elemental silver (biaxial ε_∥ = +0.75%, (111) plane) was studied in HSE06 (remark: doubtful: the k-mesh, or the interpolation on it, may be too coarse), where its E(ε) − E(0) equals -0.091 meV per atom and its mean in-plane stress (negative in compression) equals 0.293 GPa.
ordered CdGe0.5Si0.5N2 (space group I-42m) ((001) in-plane biaxial strain of +3%, no out-of-plane cell relaxation) was studied in PET-OMAD-S (machine-learned potential), where its E(ε) − E(0) equals 23.45 meV per atom and its mean in-plane stress (negative in compression) equals 9.519 GPa.
Within CHGNet 0.3.0 (machine-learned potential), tricalcium tungstate (space group P2_1/c) (+2.4% axial strain along [100] at fixed cross-section) is found to have an E(ε) − E(0) of 3.796 meV per atom and a uniaxial stress σ (positive in tension) of 3.786 GPa.
LiLa2RuO6 (space group C2/m) (biaxial ε_∥ = -3.6%, (001) plane) was studied in SevenNet-l3i5 (machine-learned potential), where its E(ε) − E(0) equals 19.15 meV per atom and its mean in-plane stress (negative in compression) equals -7.099 GPa.
Within PET-OMAD-S (machine-learned potential), W7Co6 (space group R-3m) (biaxial ε_∥ = -2.4%, (10-10) plane) is found to have an E(ε) − E(0) of 25.11 meV per atom and a mean in-plane stress (negative in compression) of -13.72 GPa.
tetragonal CaTiO3 (space group I4/mcm) (-0.75% uniaxial strain along [110]) was studied in MACE-MPA-0 (machine-learned potential), where its E(ε) − E(0) equals 0.524 meV per atom and its uniaxial stress σ (positive in tension) equals -1.955 GPa.
molybdenum(IV) selenide (space group P2_1/m) (biaxial ε_∥ = -2.4%, (001) plane) was studied in r2SCAN+D3(BJ), where its E(ε) − E(0) equals 16.68 meV per atom and its mean in-plane stress (negative in compression) equals -5.253 GPa.
HfTiV2N4 (space group Pmm2) (-1.6% uniaxial strain along [001]) was studied in PET-OMat-S (machine-learned potential), where its E(ε) − E(0) equals 2.819 meV per atom and its uniaxial stress σ (positive in tension) equals -5.613 GPa.
Within rVV10, C4H5NO4S (space group P-1) (biaxial ε_∥ = +3%, (001) plane) is found to have an E(ε) − E(0) of 1.014 meV per atom and a mean in-plane stress (negative in compression) of 0.513 GPa.
Y3Sc3Al2N8 (space group R3m) (+0.75% uniaxial strain parallel to [1-100]) was studied in PET-OMAD-S (machine-learned potential), where its E(ε) − E(0) equals 0.576 meV per atom and its uniaxial stress σ (positive in tension) equals 2.106 GPa.
MgZnO2 (space group P3m1) (+1.5% uniaxial strain along [11-20]) was studied in rigid-ion Morse (force field), where its E(ε) − E(0) equals 0.721 meV per atom and its uniaxial stress σ (positive in tension) equals 1.266 GPa.
Within rev-vdW-DF2, beta-lead monoxide (biaxial ε_∥ = +3.6%, (100) plane) (remark: doubtful: two programs disagree under rev-vdW-DF2) is found to have an E(ε) − E(0) of 11.99 meV per atom.